Computed values

H interstitial defect in amorphous Ga2O3, N = 180 atoms, sample 5 | HISS (remark: a learned potential made the glass; the activation energy is too high, to judge by measurements) | macroscopic migration barrier, highest saddle on the easiest long-range path minus deepest-site energy, q = +1: 1.43 eV
interstitial H in amorphous In-W oxide (In:W = 14:1), 156-atom sample no. 3 | HISS (remark: a learned potential made the glass; the activation energy is too high, to judge by measurements on In-Ga-Zn oxides) | macroscopic migration barrier, highest saddle on the easiest long-range path minus deepest-site energy, q = +1: 1.53 eV
interstitial H in amorphous In2O3 (in cells of 150 atoms), N = 150 atoms, sample 2 | DFT (r2SCAN) (remark: a learned potential made the glass; the activation energy is too high, to judge by measurements on In-Ga-Zn oxides) | macroscopic migration barrier, highest saddle on the easiest long-range path minus deepest-site energy, q = +1: 1.45 eV
H interstitial in amorphous In-Ge-O (In:Ge = 5:1), N = 155 atoms, sample 2 | DD-PBE0 (remark: a learned potential made the glass; the activation energy is too high, to judge by measurements on In-Ga-Zn oxides; corrected for the glass's own relaxation) | macroscopic migration barrier, highest saddle on the easiest long-range path minus deepest-site energy, q = +1: 1.45 eV
O-vacancy defect in an a-In-Ga-O film composition of In:Ga = 1:2 (atomic), N = 180 atoms, sample 3 | HISS (remark: a learned potential made the glass; not checked against measurements) | macroscopic migration barrier, highest saddle on the easiest long-range path minus deepest-site energy, q = +2: 1.60 eV